Computed values

According to DFT (r2SCAN), Mg8V5O16 [P1] has a formation energy of -2.8 eV/atom.
According to DFT (r2SCAN), Li2BiTe3 [P-1] has a formation energy of -0.6 eV/atom.
At the DFT (r2SCAN) level, SrLaPt8B2 [P6/mmm] shows a formation energy of -0.8 eV/atom.
According to DFT (r2SCAN), Hf2TiO6 [Pbcn] has a formation energy of -3.6 eV/atom.
According to DFT (r2SCAN), arsenopyrite-type OsAsS has a formation energy of -0.4 eV/atom.
In experiments on K2FeO4 (Pnma), the formation enthalpy is -1027 kJ/mol, or -1.521 eV/atom. According to r²SCAN+U, potassium ferrate(VI) (K2FeO4) [Pnma] has a formation energy of -1.4 eV/atom.
At the r²SCAN+rVV10 level, L10 PtZn [P4/mmm] shows a formation energy of -0.6 eV/atom.
When S (monoclinic β, P21/c) is measured, the formation enthalpy is 0.3 kJ/mol (relative to rhombic sulfur). According to r²SCAN+D4, sulphur (S) [Pbcn] has a formation energy of 0.0 eV/atom.
At the DFT (r2SCAN) level, LaRuGe3 [I4mm] shows a formation energy of -0.7 eV/atom.
According to rev-vdW-DF2, Nb3MoSe8 [Pm] has a formation energy of -0.8 eV/atom.
At the DFT (r2SCAN) level, Rh3AuZn4 [Pmmm] shows a formation energy of -0.4 eV/atom.
At the r²SCAN+U level, BiCo2O6 [P-31m] shows a formation energy of -1.0 eV/atom.